Computed values

Compound & Symmetry & System & Theory & Remark & Result \\
\hline
cubic yttrium(III) oxide & Ia$\bar{3}$, cubic & O-site N neighboring Y-site Si, charge +1, C1 symmetry, local vibrational mode: the 2nd highest of 5 & r2SCAN meta-GGA & - & fraction of the mode's kinetic energy on an O atom 1.69 Å from the defect's Si (largest fraction among 3 such atoms) 0.41; fractional contribution of the defect's silicon atom to the kinetic energy of the mode 0.33; fractional contribution to the mode's kinetic energy from the 2nd largest contributor of 3 oxygen atoms 1.69 Å from the defect's silicon 0.14; fraction of the mode's kinetic energy on an O atom 1.69 Å from the defect's Si (3rd largest fraction among 3 such atoms) 0.05; displacement angle θ relative to ⟨110⟩ (defect Si) 16 degrees \\
B1 magnesia & - & Mg-site B neighboring a vacancy on the Mg sublattice, charge -1, Cs symmetry, local vibrational mode: the highest of 4 & r2SCAN meta-GGA & - & fractional contribution of the defect's boron atom to the kinetic energy of the mode 0.76; mode kinetic energy fraction on O at 1.39 Å from the defect B atom (higher value of 2 such neighbors) 0.11; fraction of the mode's kinetic energy on an O atom 1.39 Å from the defect's B (smaller fraction of 2 such atoms) 0.11; displacement angle θ relative to ⟨110⟩ (defect B) 0 degrees \\
4H-carborundum & - & C-site Cl neighboring a Si-on-C antisite, 4H polytype, charge +2, Cs symmetry, local vibrational mode: the 2nd highest of 2, in a phonon gap & r2SCAN meta-GGA & - & fractional contribution of the defect's silicon atom to the kinetic energy of the mode 0.44; mode KE fraction on Si at 2.14 Å from the defect Si (maximum over 2 such atoms) 0.20; E$_{kin}$(atom)/E$_{kin}$(mode) for Si at 2.14 Å from the defect Si (smaller ratio of 2 such atoms) 0.16; angle of the mode eigenvector to the crystallographic c axis at the defect's silicon atom 87 degrees \\
zinc-blende gallium(III) arsenide & F$\bar{4}$3m, cubic & As-on-Ga antisite neighboring As-site N, charge 0, C3v symmetry, local vibrational mode: the 2nd highest of 2 & r2SCAN meta-GGA & may lie within the host's longitudinal optical band & fractional contribution of the defect's nitrogen atom to the kinetic energy of the mode 0.24; fraction of the mode's kinetic energy on a Ga atom 1.92 Å from the defect's N atom (largest fraction among 3 such atoms) 0.16; kinetic energy fraction of the mode localized on the 2nd largest contributor of the 3 Ga neighbors at 1.92 Å from the defect N 0.16; mode KE fraction on one Ga at 1.92 Å from defect N (3rd highest of 3 values) 0.16; kinetic energy distribution (KED) fraction for one arsenic atom in the vicinity of the defect 0.03; displacement angle θ relative to ⟨111⟩ (defect N) 0 degrees \\
zincite (zinc(II) oxide) & - & O-site N neighboring Li at an interstitial site, charge 0, Cs symmetry, local vibrational mode: the highest of 6, shared by the defect's Li and N & r2SCAN meta-GGA & - & fractional contribution of the defect's nitrogen atom to the kinetic energy of the mode 0.61; fractional contribution of the defect's lithium atom to the kinetic energy of the mode 0.28; kinetic energy fraction of the mode localized on a Zn neighbor at 1.94 Å from the defect N 0.02; angle of the mode eigenvector to the crystallographic c axis at the defect's nitrogen atom 74 degrees \\
2H-WS2 & P63/mmc & Ta on W's site next to interstitial H, 2H polytype, at the measured lattice, charge 0, C2v symmetry, local vibrational mode: the highest of 4 & r2SCAN meta-GGA & - & fractional contribution of the defect's hydrogen atom to the kinetic energy of the mode 1; angle of the mode eigenvector to the crystallographic c axis at the defect's hydrogen atom 90 degrees \\
zinc-blende indium(III) phosphide & - & P-site C neighboring a P-on-In antisite, charge -1, C3v symmetry, local vibrational mode: the 4th highest of 6, in a phonon gap & r2SCAN meta-GGA & - & fractional contribution to the mode's kinetic energy from the 2nd largest contributor of 3 indium atoms 2.34 Å from the defect's carbon 0.03; fraction of the mode's kinetic energy on an In atom 2.34 Å from the defect's C (3rd largest fraction among 3 such atoms) 0.03; displacement angle θ relative to ⟨111⟩ (defect P) 1 degrees \\
wurtzite gallium(III) nitride & - & N interstitial neighboring a N interstitial, charge +1, C1 symmetry, local vibrational mode: the 6th highest of 7, in a phonon gap & r2SCAN meta-GGA & - & E$_{kin}$(atom)/E$_{kin}$(mode) for the other of the two N atoms in the defect 0.24; fraction of the mode's kinetic energy on one of the two N atoms of the defect 0.17; kinetic energy fraction of the mode localized on a Ga neighbor at 1.86 Å from the defect N 0.16; kinetic energy fraction of the mode localized on a Ga neighbor at 1.88 Å from the defect N 0.11; kinetic energy distribution (KED) fraction for one gallium atom in the vicinity of the defect 0.03; angle between the c axis and the displacement of the other of the two N atoms in the defect 83 degrees \\
hafnium dioxide & Pca2$_{1}$, orthorhombic & Hf-site La neighboring H at an interstitial site, charge 0, C1 symmetry, local vibrational mode: the highest of 2, mainly a stretch of O-H & r2SCAN meta-GGA & - & fractional contribution of the defect's hydrogen atom to the kinetic energy of the mode 0.94; squared amplitude of the normalised mass-weighted eigenvector on one O atom at a distance of 0.97 Å from the defect H 0.06 \\
α-quartz germanium oxide & - & Ge-site Al neighboring Ge-site Si, charge -1, C1 symmetry, local vibrational mode: the 8th highest of 11, in a phonon gap & r2SCAN meta-GGA & - & mode kinetic energy fraction on O at 1.64 Å from the defect Si atom (higher value of 2 such neighbors) 0.22; fraction of the mode's kinetic energy on an O atom 1.64 Å from the defect's Si (smaller fraction of 2 such atoms) 0.18; fractional contribution of the defect's silicon atom to the kinetic energy of the mode 0.15; squared amplitude of the normalised mass-weighted eigenvector on one O atom at a distance of 1.59 Å from the defect Si 0.11; fractional contribution of the defect's aluminum atom to the kinetic energy of the mode 0.06; mode kinetic energy fraction on O at 1.75 Å from the defect Al atom (higher value of 2 such neighbors) 0.06 \\
diamond-cubic germanium & Fd$\bar{3}$m, cubic & S at a substitutional site neighboring S at a substitutional site, at the measured lattice, charge +2, D3d symmetry, local vibrational mode: the 2nd highest of 2, 2-fold degenerate & r2SCAN meta-GGA & - & E$_{kin}$(atom)/E$_{kin}$(mode) for the other of the two S atoms in the defect 0.24; fraction of the mode's kinetic energy on one of the two S atoms of the defect 0.20; fraction of the mode's kinetic energy on a Ge atom 2.38 Å from the defect's S atom (largest fraction among 6 such atoms) 0.05; kinetic energy fraction of the mode localized on the 2nd largest contributor of the 6 Ge neighbors at 2.38 Å from the defect S 0.05; mode KE fraction on one Ge at 2.38 Å from defect S (3rd highest of 6 values) 0.05; 4th highest kinetic energy distribution (KED) fraction among the 6 germanium atoms 2.38 Å from the defect's sulfur 0.04 \\
sphalerite-type cadmium(II) telluride & - & Te-site P neighboring Te-site P, charge +2, C1 symmetry, local vibrational mode: the 2nd highest of 7 found about its light atoms, mainly a stretch of Cd-P & r2SCAN meta-GGA & - & fraction of the mode's kinetic energy on one of the two P atoms of the defect 0.83; E$_{kin}$(atom)/E$_{kin}$(mode) for the other of the two P atoms in the defect 0.07; kinetic energy fraction of the mode localized on a Cd neighbor at 2.51 Å from the defect P 0.07; displacement angle θ relative to ⟨100⟩ (one P of the two in the defect) 18 degrees \\
A-type lanthanum(III) oxide & - & La-site Si neighboring a vacancy on the O sublattice, charge +2, at a 6-fold site of O, C1 but nearly Cs symmetry, local vibrational mode: the highest of 4 & r2SCAN meta-GGA & - & fractional contribution of the defect's silicon atom to the kinetic energy of the mode 0.47; squared amplitude of the normalised mass-weighted eigenvector on one O atom at a distance of 1.65 Å from the defect Si 0.29; squared amplitude of the normalised mass-weighted eigenvector on one O atom at a distance of 1.66 Å from the defect Si 0.21; angle of the mode eigenvector to the crystallographic c axis at the defect's silicon atom 83 degrees \\
2H-tungsten(IV) selenide & - & Se-site Cl neighboring Se-site P, 2H polytype, at the measured lattice, charge 0, C3v symmetry, local vibrational mode: the 2nd highest of 2, 2-fold degenerate & r2SCAN meta-GGA & - & fractional contribution of the defect's phosphorus atom to the kinetic energy of the mode 0.87; fraction of the mode's kinetic energy on a W atom 2.43 Å from the defect's P atom (largest fraction among 3 such atoms) 0.04; kinetic energy fraction of the mode localized on the 2nd largest contributor of the 3 W neighbors at 2.43 Å from the defect P 0.04; mode KE fraction on one W at 2.43 Å from defect P (3rd highest of 3 values) 0.03 \\
c-boron monoarsenide & - & H at an interstitial site, charge +1, Cs symmetry, local vibrational mode: the highest of 3, an asymmetric B-H-As stretch & r2SCAN meta-GGA & - & fractional contribution of the defect's hydrogen atom to the kinetic energy of the mode 0.98; kinetic energy fraction of the mode localized on a B neighbor at 1.26 Å from the defect H 0.02; displacement angle θ relative to ⟨111⟩ (defect H) 6 degrees \\
calcium difluoride & Fm$\bar{3}$m, cubic & F-site O, charge -1, Td symmetry, local vibrational mode: the only one, 3-fold degenerate & r2SCAN meta-GGA & - & fractional contribution of the defect's oxygen atom to the kinetic energy of the mode 0.65; greater of the fractional contributions to the mode kinetic energy from the 2 Ca neighbours 2.21 Å away from the O of the defect 0.03; greater of the fractional contributions to the mode kinetic energy from the 2 Ca neighbours 2.22 Å away from the O of the defect 0.02; lower of the kinetic energy distribution (KED) fractions for the 2 calcium atoms 2.22 Å from the defect's oxygen 0.02; lower of the kinetic energy distribution (KED) fractions for the 2 calcium atoms 2.21 Å from the defect's oxygen 0.02 \\
CuAu-I ordered In$_{0.5}$Ga$_{0.5}$As & - & As-site S neighboring a vacancy on the As sublattice, In and Ga in alternate (001) planes (the real alloy is mostly random), charge 0, C1 symmetry, local vibrational mode: the only one & r2SCAN meta-GGA & may lie within the host's longitudinal optical band & fractional contribution of the defect's sulfur atom to the kinetic energy of the mode 0.71; squared amplitude of the normalised mass-weighted eigenvector on one In atom at a distance of 2.58 Å from the defect S 0.04; greater of the fractional contributions to the mode kinetic energy from the 2 Ga neighbours 2.42 Å away from the S of the defect 0.04; lower of the kinetic energy distribution (KED) fractions for the 2 gallium atoms 2.42 Å from the defect's sulfur 0.04; angle of the mode eigenvector to the crystallographic c axis at the defect's sulfur atom 35 degrees \\
sphalerite zinc(II) selenide & - & Zn-site Al neighboring a vacancy on the Zn sublattice, charge -1, Cs symmetry, local vibrational mode: the 3rd highest of 3 & r2SCAN meta-GGA & - & fractional contribution of the defect's aluminum atom to the kinetic energy of the mode 0.81; greater of the fractional contributions to the mode kinetic energy from the 2 Se neighbours 2.43 Å away from the Al of the defect 0.09; lower of the kinetic energy distribution (KED) fractions for the 2 selenium atoms 2.43 Å from the defect's aluminum 0.06; displacement angle θ relative to ⟨110⟩ (defect Al) 8 degrees \\
zinc-blende gallium(III) phosphide & F$\bar{4}$3m, cubic & Ga-site Si neighboring Ga-site Zn, charge 0, Cs symmetry, local vibrational mode: the highest of 3, mainly a stretch of P-Si & r2SCAN meta-GGA & - & fractional contribution of the defect's silicon atom to the kinetic energy of the mode 0.56; kinetic energy fraction of the mode localized on a P neighbor at 2.26 Å from the defect Si 0.29; fraction of the mode's kinetic energy on a P atom 2.29 Å from the defect's Si atom (largest fraction among 3 such atoms) 0.07; kinetic energy fraction of the mode localized on the 2nd largest contributor of the 3 P neighbors at 2.29 Å from the defect Si 0.02; mode KE fraction on one P at 2.29 Å from defect Si (3rd highest of 3 values) 0.02; displacement angle θ relative to ⟨111⟩ (defect Si) 12 degrees \\
cubic indium sesquioxide & - & In-site Ge neighboring In-site Si, charge +2, C1 symmetry, local vibrational mode: the 5th highest of 5 found about its light atoms, mostly of atoms other than the defect's Si & r2SCAN meta-GGA & - & modal KE fraction (nearby O, maximum of 3 values) 0.26; fractional contribution of a nearby oxygen atom to the kinetic energy of the mode (2nd highest of 3 such contributions) 0.26; mode kinetic energy fraction on O at 1.70 Å from the defect Si atom (higher value of 2 such neighbors) 0.13; fraction of the mode's kinetic energy on an O atom 1.70 Å from the defect's Si (smaller fraction of 2 such atoms) 0.10; fraction of the mode's kinetic energy on a nearby O atom (3rd largest contribution among 3 such atoms) 0.07; fractional contribution of the defect's silicon atom to the kinetic energy of the mode 0.07 \\
α-Al2O3 & R-3c & C on Al's site next to La on Al's site, charge +2, C1 symmetry, local vibrational mode: the highest of 3 & r2SCAN meta-GGA & - & fractional contribution of the defect's carbon atom to the kinetic energy of the mode 0.75; mode kinetic energy fraction on O at 1.29 Å from the defect C atom (higher value of 2 such neighbors) 0.15; fraction of the mode's kinetic energy on an O atom 1.29 Å from the defect's C (smaller fraction of 2 such atoms) 0.08; angle of the mode eigenvector to the crystallographic c axis at the defect's carbon atom 89 degrees \\
zinc-blende gallium(III) antimonide & F$\bar{4}$3m, cubic & vacancy on the Ga sublattice neighboring H at an interstitial site, charge -2, C3v symmetry, local vibrational mode: the highest of 2, mainly a stretch of Sb-H & r2SCAN meta-GGA & - & fractional contribution of the defect's hydrogen atom to the kinetic energy of the mode 0.99; displacement angle θ relative to ⟨111⟩ (defect H) 0 degrees \\
molybdenite (molybdenum(IV) sulfide) & P6$_{3}$/mmc, hexagonal & S-site Se neighboring H at an interstitial site, 2H polytype, at the measured lattice, charge 0, C1 symmetry, local vibrational mode: the highest of 3, mainly a stretch of S-H & r2SCAN meta-GGA & - & fractional contribution of the defect's hydrogen atom to the kinetic energy of the mode 0.98; squared amplitude of the normalised mass-weighted eigenvector on one S atom at a distance of 1.40 Å from the defect H 0.02; angle of the mode eigenvector to the crystallographic c axis at the defect's hydrogen atom 44 degrees \\
tetragonal rutile stannic oxide & - & O-site N neighboring Sn-site Zn, charge +3, C1 symmetry, local vibrational mode: the 3rd highest of 3 & r2SCAN meta-GGA & may lie within the host's longitudinal optical band & squared amplitude of the normalised mass-weighted eigenvector on one O atom at a distance of 1.26 Å from the defect N 0.43; squared amplitude of the normalised mass-weighted eigenvector on one O atom at a distance of 1.27 Å from the defect N 0.41; fractional contribution of the defect's nitrogen atom to the kinetic energy of the mode 0.15 \\